Simulation summary

We ran r2SCAN+rVV10 on triclinic C17H17BrN2 (P-1) and found that its EFG Vzz (Br) is 73.0 ×10²¹ V/m², its asymmetry parameter η of the Br EFG tensor is 0.11, its magnitude of e²qQ/h at the Br site is 545 MHz and its highest nuclear quadrupole resonance frequency of bromine is 273 MHz.
When ZrVIr (Amm2) is calculated with r2SCAN meta-GGA, the mean interband ε″ (800–2500 nm) is 58.
When tetragonal lanthanum oxyiodide (LaOI) (P4/nmm) is calculated with r2SCAN+rVV10, the hole effective mass in the ab plane is 0.96 m_0 and the hole mass parallel to the c-axis is 1.6 m_0.
We ran r2SCAN meta-GGA on Y2MgIr2 (Immm) and found that its shear modulus μ is 37.9 GPa, its Young's modulus of elasticity is 102 GPa, its Poisson's ratio σ is 0.34, its crystallographic density Dx is 9.33 g/cm3, its bulk modulus B is 106 GPa and its elastic anisotropy index Aᵁ is 0.72.
When Li3Cd2AuO6 (C2/m) is calculated with HSE06 hybrid DFT, the computed direct band gap is 3.35 eV, the computed band gap in the presence of spin-orbit coupling is 3.06 eV and the computed minimum direct band gap with spin-orbit coupling is 3.40 eV.
When orthorhombic TmAlGe (Cmcm) is calculated with r2SCAN meta-GGA, the reflectivity for light of wavelength 450 nm is 54 %, the reflectivity for light of wavelength 550 nm is 52 %, the reflectivity for light of wavelength 633 nm is 56 % and the reflectivity for light of wavelength 650 nm is 56 %.
When triclinic C16H20MnN8O6 (P-1) is calculated with r2SCAN+rVV10, the Pugh's ductility index (B/G) is 2.72, the longitudinal speed of sound is 4.44 km s⁻¹, the transverse elastic wave velocity vt is 2.20 km s⁻¹, the Debye sound velocity vD is 2.47 km s⁻¹, the Debye temp. is 353 K and the theoretical minimum κL is 1.1 W/(m K).
We ran r2SCAN meta-GGA on tetragonal LuNi4As2 (P42/mnm) and found that its reflectivity for light of wavelength 450 nm is 44 %, its reflectivity for light of wavelength 550 nm is 46 %, its reflectivity for light of wavelength 633 nm is 52 % and its reflectivity for light of wavelength 650 nm is 52 %.